ωB97M-V//ωB97X-D3(BJ) gives the gas-phase dissociation TiCl(OMe)3⁺ → TiCl(OMe)2 + OCH3⁺ (rearranged) (remark: not checked against measurements) a fragmentation energy at 0 K of 1.60 eV.
PBEsol ΔSCF on r²SCAN+rVV10 geometries gives a surface Hf atom (bonded to 6 O, and to Cl of the adsorbate; 1.4 Å below the adsorbate-free surface's top heavy atom; one of 4 alike) beside intact adsorbed ZrCl4 on bare m-HfO2(-111) surface (coverage 0.76 per nm²) (remark: its lab check passed, but had no case like this; partly dissociated, with a bond stretched by over 18%; its calibration, in a metal, may not carry over; less sure for a transition metal in a compound) a Hf 4f7/2 binding energy (referenced to the vacuum level of the adsorbate-free surface, calibrated to one measured line) of 21.25 eV.
RPBE ΔSCF on r²SCAN+rVV10 geometries gives an O atom (in C2H3O; bonded to C, and to 3 Ta of the surface) of reacted acetic acid (split into C2H3O (on Ta) and OH (on Ta)) on uncovered (110) face of tantalum (coverage 0.81 per nm²) (remark: not checked against measurements; other products may be lower) a chemical shift of the oxygen 1s binding energy relative to oxygen bonded to carbon in AcOH vapour, corrected by adding the work function of the adsorbate-free surface of -1.36 eV.
RPBE-D3//r²SCAN+rVV10 predicts that WF6 adsorbed on bare wurtzite ZnO(10-10) (coverage 0.75 per nm², intact) (remark: not checked against measurements; a bond of the surface opens) has an adsorption energy (negative if bound) of -1.39 eV.
ωB97X-D3(BJ) gives the gas-phase reaction Si(OCH3)3(CH2CH2CH3) + SiF(OSiH3)3 → SiF(OCH3)2(CH2CH2CH3) + Si(OCH3)(OSiH3)3 (second reactant: a molecular model of a fluoride; surface modeled: silica) a Δ‡S at 298 K and 1 bar (singlet PES, referenced to separated reactants) of -245.6 J/(mol K) and a change in zero-point energy on going from the free reactants to the singlet transition state of 8.3 kJ/mol.
transition-state theory on r²SCAN+rVV10 predicts that one Cl2 molecule in porous OSG low-k dielectric (SiCOH) with Si:CH3 = 3:2 (represented by Si27C18O45H54) (at one cell's bottleneck, centred 3.03 Å from the nearest atom of the undisturbed glass, closest contact Cl to H 2.64 Å) (remark: not checked against measurements; the glass is a bond-switching model; for the intact gas, which may also react with the glass; a lower path may be missing; uncertain by an order of magnitude or more; a real film may be far more permeable) has a log10 of that cell's dilute-gas permeability in mol/(m s Pa) at 200 °C of -11.4 and a log10 of that cell's dilute-gas permeability in mol/(m s Pa) at 400 °C of -12.2.
r2SCAN predicts that an O atom (bonded to 1 In and 2 Zn; 3.24 Å from the defect) at an O vacancy holding one H (charge +1; as H on metal; the missing O was bonded to 1 Ga and 2 Zn; nearest metals Ga at 1.8 Å, Zn at 1.9 Å, Zn at 2.3 Å, Zn at 2.6 Å and Ga at 3.3 Å) in amorphous In-Ga-Zn oxide (In:Ga:Zn = 1:3:6) (remark: such values missed their lab check; a learned potential made the glass) has a ¹⁷O quadrupolar coupling constant C_Q of 4.06 MHz and a quadrupole asymmetry parameter η of 0.37.
r2SCAN gives CsCl-type ScRu (remark: not checked against measurements) an open-sheet share of the Fermi surface area of 90 % and a Sh,closed/SFS (area ratio, closed hole pockets to total Fermi surface) of 10 %.
harmonic transition-state theory on optB88-vdW//rev-vdW-DF2 predicts that the reaction Ir(acac)(CO)2* → Ir(CO)2* + acac* on Ir(111) precovered with 2.5 acac per nm² (1.61 nm² cell, acac: acetylacetonate) (remark: the same calculation in rev-vdW-DF2 missed its lab check on clean surfaces' barriers; DFT didn't follow the whole path; may be too fast, as any rise to the separated fragments isn't counted) has a log10(kf/s⁻¹) at 200 °C of -1.5, a log10(kf/s⁻¹) at 300 °C of 0.9, a log10(kf/s⁻¹) at 400 °C of 2.6 and a log10(sr) at 300 °C, with sr the reactive sticking coefficient without blocking by the layer of -4.6.
CCSD(T)//ωB97X-D3(BJ) gives the gas-phase dissociative ionization e⁻ + TeI2 → TeI⁺ + I + 2 e⁻ (remark: not checked against measurements) a thermochemical threshold at 0 K of 9.84 eV.
r²SCAN+rVV10 gives the reaction Ga(C2H5)3(g) → Ga(C2H5)2* + C2H5* (dissociative adsorption; Ga(C2H5)2 goes to the P atom and C2H5 to the In atom) at two top atoms that surface each other across a trough (bare In and bare P) on clean (110) face of InP (1.47 nm² cell) a formed Ga-P bond length in the final state (FS) of 2.40 angstrom and a formed C-In bond length in the final state (FS) of 2.26 angstrom.
B2GP-PLYP-D3(BJ)//ωB97X-D3(BJ) predicts that gaseous ZnMe(NC4H8) (name: methyl(pyrrolidino)zinc) (remark: not checked against measurements; the ion is at best metastable) has an adiabatic electron affinity of -0.31 eV and a vertical photodetachment energy of the anion of 0.59 eV.
HSE06+rVV10 on r²SCAN+rVV10 geometries gives one Ti atom adsorbed on freestanding graphene with an SW defect (remark: the same calculation in r2SCAN+rVV10 missed its lab check) an adsorption energy at the most stable site, relative to the isolated atom (positive = bound) of 2.47 eV, a transition-state energy relative to the isolated atom, for passage through the sheet of 1.11 eV, a ΔE_min (ref. adatom on pristine sheet) of -1.13 eV and an energy at the through-sheet saddle point with respect to an adatom on the defect-free sheet of 2.45 eV.
transition-state theory on PBE0-D3(BJ) gives the gas-phase reaction TiCp2Cl2 + H2O → TiCp2Cl(OH) + HCl (remark: not checked against measurements; the barrier from the reactants' complex may be much higher) a log10 of the pseudo-first-order rate constant in s⁻¹ at 100 Pa of co-reactant and 200 °C of -8.1, a log10 of the pseudo-first-order rate constant in s⁻¹ at 100 Pa of co-reactant and 300 °C of -6.3 and a log10 of the pseudo-first-order rate constant in s⁻¹ at 100 Pa of co-reactant and 400 °C of -5.1.
ωB97M-V//r²SCAN+rVV10 predicts that the reaction NH3(g) → NH2* + H* (dissociative adsorption) at two top atoms that surface each other across a trough (bare Si and bare Si) on otherwise H-covered Si(110) (1.25 nm² cell) (remark: not checked against measurements) has a pre-reaction adsorption energy, negative when bound of -1.87 eV and an energy change on going from the separated reactants to the product of -2.87 eV.
r2SCAN predicts that wurtzite AlN with Gd on 8.33% of the cation sites ((0001) film at -3% biaxial strain, one quasi-random Al44Gd4N48 cell) (remark: not checked against measurements) has an open-circuit longitudinal sound velocity along the c axis of 10.06 km s⁻¹.
PBE0-D3(BJ)//ωB97X-D3(BJ) gives gas-phase NH2Br fragmenting into NHBr and atomic hydrogen (remark: not checked against measurements) a 0 K bond dissociation energy of 3.80 eV.
r²SCAN+rVV10 gives Nb,N-codoped t-ZrO2 (P42/nmc) with 6.25% Nb on the cation sublattice and 3.12% N on the anion sublattice (stress-free, one quasi-random Zr30Nb2O62N2 cell) (remark: this method missed its lab check) a mean static k value at fixed strain of 49.5, an ε_min^S (static, smallest principal value) of 18.8, an intermediate principal value of the clamped static dielectric tensor of 60.5 and a largest principal static εr at constant strain of 69.1.
ωB97M(2)//PBE0-D3(BJ) predicts that the gas-phase reaction GaH2(iBu) → GaH2 + iBu (remark: not checked against measurements) has a ΔH_diss(298 K) of the bond of 307.8 kJ/mol.
r²SCAN+rVV10 predicts that the (110) surface of rock salt (Fm-3m) MgO (with water at a chemical potential of -1.5 eV from a free molecule's energy at 0 K, lowest termination found) (remark: not checked against measurements) has a water coverage of 10.1 H2O per nm².
r²SCAN+rVV10 gives the reaction O-SiH2I* + O3 → O-SiHI(OOOH)* (oxidant's insertion; following O-H* + SiH2I2 → O-SiH2I* + HI; the grafted Si is bonded to one O of the surface) on α-cristobalite SiO2(101) with 4.9 single silanols per nm² (1.63 nm² cell) a Bader charge on the reacting Si atom in the transition state of 2.67 e and a Bader charge on the reacting H atom in the transition state of -0.25 e.
LAK on r²SCAN geometries gives In2O3 (Ia-3) with Hf on 3.12% of the In sites (9.5×10²⁰ cm⁻³) (periodic array of neutral dopants, site beside 6 O, at the undoped r2SCAN lattice, site symmetry 2, no spin-orbit coupling) (remark: the same calculation in HSE06 missed its lab check; another form is close in energy, and other methods may prefer it) a theoretical doped-minus-undoped band gap difference using the host-like band edges of 0.084 eV.
HSE06 on r²SCAN+rVV10 geometries gives an unsupported (100) nanosheet comprising 4 cationic layers of m-Hf0.5Zr0.5O2 (P21/c) (Hf and Zr in alternate planes, bare) (remark: this method missed its lab check; the k-mesh can miss a band edge) a bulk-referenced ionization potential (average of the two surfaces) of 8.58 eV.
r2SCAN predicts that a Zn atom (bonded to 4 O at 1.94 to 2.03 Å) in amorphous phase of In-Ga-Zn-O with 1:1:2 cation stoichiometry (defect-free, quenched sample 5) (remark: such values missed their lab check; a learned potential made the glass) has an electric quadrupole interaction constant C_Q(⁶⁷Zn) of -20.3 MHz and a quadrupole asymmetry parameter η of 0.64.
r2SCAN gives nitrogen in an interstitial position (N_{i}) in cubic NiAl (space group #221) (under 1 bar of N2, if no compound forms) (remark: not checked against measurements) a common logarithm of the equilibrium N-to-host atom ratio in solid solution at 100 °C of -24.6, a common logarithm of the equilibrium N-to-host atom ratio in solid solution at 400 °C of -15.5 and a common logarithm of the equilibrium N-to-host atom ratio in solid solution at 800 °C of -11.2.
LDA predicts that TiO2 in the rutile structure with Hf occupying 2 of the Ti sites in 8 formula units (one quasi-random cell, stress-free, space group P1, the ideal rutile cell's axes a ≤ b, single domain at 0 K and fixed strain) (remark: the same calculation in r2SCAN+rVV10 missed its lab check; the cell is polar, so this may be a frozen ferroelectric's response; undoped rutile TiO2 comes out much too soft) has a directionally averaged static relative permittivity εr of 157, a static dielectric constant along a of 174, a b-axis static dielectric constant of 195 and a c-axis static dielectric constant of 103.
HSE06 on r²SCAN geometries predicts that an O atom (bonded to 3 Ga; to 4 Ga without the defect; 3.62 Å from the defect) at interstitial H (charge -1; as a hydroxyl; nearest metals Ga at 2.3 Å, Zn at 2.5 Å, Zn at 2.8 Å, Zn at 2.9 Å and Zn at 3.0 Å) in amorphous Ga-Zn oxide (Ga:Zn = 1:1) (remark: such values missed their lab check; a learned potential made the glass; metals trap two of the electrons, and in HSE06 such forms are almost never as stable as charge +1; includes a lasting rearrangement of the glass) has a ¹⁷O quadrupolar coupling constant C_Q of 4.02 MHz.
PBE0-D3(BJ) gives the gas-phase reaction WO2(OiPr)2 → WO2(OH)(OiPr) + propene (remark: not checked against measurements) an enthalpy of activation at 298 K (one step) of 208.4 kJ/mol and a ΔS‡ (298 K, 1 bar), one step of 13 J/(mol K).
optB88-vdW//r²SCAN+rVV10 gives the reaction Ru(EtCp)2 → C14H17Ru* + H* (by C-H scission, and then H2O leaves to the gas; Ru(EtCp)2 = bis(ethylcyclopentadienyl)ruthenium) at a full inhibitor layer of aniline (bound by aniline + OH* → C6H6N* + H2O; 3.6 per nm²), less one molecule per cell, on wz-CoO(0001) with 5.7 bridging OH nm⁻², as a model of the native oxide on cobalt (1.40 nm² cell) (remark: not checked against measurements; an unconfirmed saddle; the reference layer relaxed to a lower form; this method nearly closes the oxide's gap) an apparent activation energy relative to the separated reactants of 0.67 eV, a barrier height measured from the adsorbed state of 2.05 eV and an increase in TS energy caused by the inhibitor, relative to the uninhibited surface, each at its best site of 0.70 eV.
scalar-relativistic r²SCAN gives the Li + Li system (two neutral atoms in free space) (lowest electronic state found, spin-unrestricted) a twice the total spin projection (2S_z) at 0.25 Å of 0.00, a twice the total spin projection (2S_z) at 0.3 Å of 0.00, a twice the total spin projection (2S_z) at 0.35 Å of 0.00, a twice the total spin projection (2S_z) at 0.4 Å of 0.00, a twice the total spin projection (2S_z) at 0.45 Å of 0.00 and a twice the total spin projection (2S_z) at 0.5 Å of 2.
r²SCAN-D4//ωB97X-D3(BJ) predicts that the gas-phase dissociative electron attachment e⁻ + AlH(tBu) → Al(tBu) + H⁻ (remark: not checked against measurements) has a thermochemical threshold at 0 K of 1.56 eV.
scalar-relativistic MP2 predicts that an isolated pair of neutral Tc and Rh atoms (lowest electronic state found, relative to the separate atoms) (remark: not checked against measurements) has an interatomic potential at 1.1 Å of 110.2 eV, an interatomic potential at 1.2 Å of 64.51 eV and an interatomic potential at 1.3 Å of 36.20 eV.